First-principles data

The (10-10) surface of trigonal PtSeTe in P-3m1, #164 (17.0 Å film) was studied in PBEsol, where its surface energy equals 0.8 J/m2.
The (010) surface of orthorhombic BFeNi in Ima2, #46 (5.0 Å film) was studied in LDA, where its net moment equals 0.8 μB/atom.
Within r2SCAN, orthorhombic O4RuTa in Pmmm, #47 is found to have a volume of 11 Å³/atom.
A neutral Ti-on-Sr antisite in cubic SrTiO3 in Pm-3m (40-atom cell, from the pure elements) was studied in PBE, where its defect formation energy equals 4.7 eV.
Within r2SCAN, W3MoSi8 in P2/m is found to have a density of states within about 0.4 eV of the Fermi level of 0.094 states/eV per atom.
Within PBEsol, Zr4C3N in Pm-3m is found to have a lattice constant a of 4.643 Å.
Within PBE, a slab cut parallel to the (001) plane of O3SnZn (about 12 Å thick) is found to have an ionization energy of 7.9 eV.
orthorhombic B2FeNi in Pmn21, #31 was studied in MACE-MPA-0 (machine-learned potential) (remark: doubtful: it relaxed to a cell whose proportions differ from the given one's by over 8%), where its volume equals 8 Å³/atom.